Q: What does TPSS give for a substitutional Sb impurity at the Ir site in IrS₂ (Pa-3) (25% Sb substitution)?
A: The density of states within about 0.4 eV of the Fermi energy is 0.511 states/eV per atom.

Q: What does PBE give for a substitutional N impurity at the C site in CNb₂ (P-3m1) (on 1 of 9 sublattice sites)?
A: The density of states within about 0.4 eV of the Fermi energy is 0.472 states/eV per atom.

Q: What does r2SCAN give for a substitutional Cd impurity at the Cu site (site 1 of 2) in famatinite Cu₃S₄Sb (on 1 of 12 sublattice sites)?
A: The density of states within about 0.4 eV of the Fermi energy is 0.277 states/eV per atom.

Task: estimate the PBE result for Ba2LaCu2TaO8 (P4/mmm).
Answer: density of states within about 0.4 eV of the Fermi energy 0.162 states/eV per atom

Task: estimate the r2SCAN result for NbPS (Immm).
Answer: density of states within about 0.4 eV of the Fermi energy 0.444 states/eV per atom

Q: What does PBE give for neutral interstitial vanadium in NiSiV (F-43m) (24-atom supercell)?
A: The density of states within about 0.4 eV of the Fermi energy is 1.063 states/eV per atom, the spin polarization ratio near the Fermi energy is 40.48 %, the total spin magnetic moment of the cell is 5.721 Bohr magnetons and the maximum site-projected spin moment is 1.033 Bohr magnetons.

Task: estimate the PBE result for a substitutional Ti impurity at the Hf site in cubic Laves phase HfW₂ (on 1 of 8 sublattice sites).
Answer: density of states within about 0.4 eV of the Fermi energy 0.465 states/eV per atom

Task: estimate the rev-vdW-DF2 result for Pb substituting for Ta in Ta2VC3 (C2/m) (1 in 10).
Answer: density of states within about 0.4 eV of the Fermi energy 0.386 states/eV per atom

Q: What does PBE give for α-Zr (P63/mmc)?
A: The density of states within about 0.4 eV of the Fermi energy is 1.127 states/eV per atom.

Q: What does PBE give for Zr2CN (P4/mmm)?
A: The density of states within about 0.4 eV of the Fermi energy is 0.248 states/eV per atom.

Q: What does rev-vdW-DF2 give for HfPtSe₄ (P-3m1)?
A: The density of states within about 0.4 eV of the Fermi energy is 0.144 states/eV per atom.

Q: What does r2SCAN+rVV10 give for Co2Ni3Al5 (Cmmm)?
A: The density of states within about 0.4 eV of the Fermi energy is 0.473 states/eV per atom.

Q: What does r2SCAN give for a substitutional Al impurity at the Ge site in GeSiTi (Imm2) (20% Al substitution)?
A: The density of states within about 0.4 eV of the Fermi energy is 0.508 states/eV per atom.

Task: estimate the PBE result for Ta2TiC3 (C2/m) (under -0.75% of biaxial strain in the (11-20) plane ({110} on the underlying cubic axes)).
Answer: density of states within about 0.4 eV of the Fermi energy 0.313 states/eV per atom

Task: estimate the PBEsol result for a substitutional N impurity at the C site (site 4 of 4) in C₄GeSi₃Sn₂ (Cm) (on 1 of 12 sublattice sites).
Answer: density of states within about 0.4 eV of the Fermi energy 0.169 states/eV per atom

Task: estimate the PBE result for a nanosheet of BrC₄I₃Y₄ (remark: doubtful).
Answer: density of states within about 0.4 eV of the Fermi energy 0.243 states/eV per atom